Calculated properties

According to r²SCAN+rVV10//rev-vdW-DF2, HCOO on Ru(0001) with 3.1 Me-amd nm⁻² preadsorbed (1.59 nm² cell, Me-amd: N,N'-dimethylacetamidinate) (remark: the same calculation in rev-vdW-DF2 missed its lab check on clean surfaces; the clean surface's cell may differ in width) has a change in adsorption energy from the clean surface (positive if weaker) of 0.18 eV.
At the r²SCAN+rVV10//rev-vdW-DF2 level, OH on Mo(321) in the presence of preadsorbed acac (1.8 ligands/nm²) (1.67 nm² cell, acac: acetylacetonate) (remark: the same calculation in rev-vdW-DF2 missed its lab check on clean surfaces; the layer has a lower arrangement that the search missed; the clean surface's cell may differ in width) shows a change in adsorption energy from the clean surface (positive if weaker) of 0.00 eV.